Within DFT-HSE06, a C-for-O substitution next to an Y-for-Zr substitution in ordered Hf$_{0.5}$Zr$_{0.5}$O$_{2}$ (space group Pc, No. 7) (polar orthorhombic phase, Hf and Zr in alternate (001) planes, charge +2, spin 1/2, on the O site with 2 Hf and 2 Zr at a mean 2.19 Å, about C1 symmetry, nucleus: O with 1 C at 1.39 Å, 2 Zr at 2.19 to 2.36 Å and 1 Hf at 2.27 Å, 1.39 Å from the atom with the most spin) is found to have an isotropic ¹⁷O hyperfine constant A$_{iso}$ of -9.77 MHz, an A$_{dip}$(¹⁷O) (A∥ = A$_{iso}$ + 2A_dip) of -13.8 MHz, a ¹⁷O NQCC of -6.77 MHz, a quadrupole asymmetry parameter of 0.35, a spin density integrated over the atom's Voronoi cell of 0.083 electrons and a s contribution to the site's PAW-sphere spin magnetisation of 0.001 electrons.
Within r²SCAN on HSE06 geometries, Ga on Al's site next to Zn on Al's site in α-Al2O3 (space group R-3c) (charge +1, spin 1, about C1 symmetry, nucleus: O with 3 Al at 1.89 to 2.03 Å and 1 Zn at 2.23 Å, with the most spin) (remark: HSE06, which gave the structure, may spread the hole too far; in a test radical the isotropic part was over 25% off the all-electron value) is found to have an isotropic ¹⁷O hyperfine constant A$_{iso}$ of -30.0 MHz and an A$_{dip}$(¹⁷O) (A∥ = A$_{iso}$ + 2A_dip) of -38.0 MHz.
Within r²SCAN on HSE06 geometries, a Lu-for-Hf substitution next to a Sn-for-Hf substitution in monoclinic hafnium oxide (charge +1, spin 1, about C1 symmetry, nucleus: O with 3 Hf at 2.05 to 2.21 Å, 2.58 Å from the atom with the most spin) (remark: in a test radical the isotropic part was over 25% off the all-electron value) is found to have an isotropic ¹⁷O hyperfine constant A$_{iso}$ of -10.8 MHz and an A$_{dip}$(¹⁷O) (A∥ = A$_{iso}$ + 2A_dip) of -9.67 MHz.
Within DFT-HSE06, a Ge-for-Zr substitution next to a N-for-O substitution in m-zirconia (charge 0, spin 1/2, on the O site with 3 Zr at a mean 2.09 Å, about C1 symmetry, nucleus: O with 3 Zr at 2.05 to 2.17 Å, 2.81 Å from the atom with the most spin) (remark: this charge is never the stable one) is found to have an isotropic ¹⁷O hyperfine constant A$_{iso}$ of -10.6 MHz, an A$_{dip}$(¹⁷O) (A∥ = A$_{iso}$ + 2A_dip) of -5.16 MHz, a ¹⁷O NQCC of 0.78 MHz, a quadrupole asymmetry parameter of 0.80, a spin density integrated over the atom's Voronoi cell of 0.030 electrons and a s contribution to the site's PAW-sphere spin magnetisation of 0.001 electrons.
F on O's site next to Ga on Mg's site in MgO (space group Fm-3m) (charge +1, spin 1/2, about C4v symmetry, nucleus: O with 1 Ga at 1.94 Å and 5 Mg at 2.15 Å, 1.94 Å from the atom with the most spin) was studied in PBEsol on HSE06 geometries (remark: this charge is never the stable one), where its isotropic ¹⁷O hyperfine constant A$_{iso}$ equals -35.6 MHz, its A$_{dip}$(¹⁷O) (A∥ = A$_{iso}$ + 2A_dip) equals -3.79 MHz, its ¹⁷O NQCC equals -2.53 MHz and its spin density integrated over the atom's Voronoi cell equals 0.025 electrons.
Within DD-PBE0 on HSE06 geometries, a Li-for-Ga substitution next to a Si-for-Ga substitution in monoclinic gallium oxide (charge 0, spin 1/2, on the Ga site with 4 O at a mean 1.84 Å and the Ga site with 4 O at a mean 1.84 Å, about C1 symmetry, nucleus: O with 2 Ga at 1.89 to 2.01 Å and 1 Li at 1.99 Å, with the most spin) is found to have an isotropic ¹⁷O hyperfine constant A$_{iso}$ of -59.4 MHz, an A$_{dip}$(¹⁷O) (A∥ = A$_{iso}$ + 2A_dip) of -129 MHz, a ¹⁷O NQCC of -12.8 MHz and a spin density integrated over the atom's Voronoi cell of 0.847 electrons.
Within r²SCAN on HSE06 geometries, a N-for-O substitution next to a missing O atom in cubic yttrium oxide (charge +2, spin 1/2, about C1 symmetry, nucleus: O with 4 Y at 2.21 to 2.34 Å, 3.28 Å from the atom with the most spin) (remark: in a test radical the isotropic part was over 25% off the all-electron value) is found to have an isotropic ¹⁷O hyperfine constant A$_{iso}$ of -2.71 MHz and an A$_{dip}$(¹⁷O) (A∥ = A$_{iso}$ + 2A_dip) of -2.32 MHz.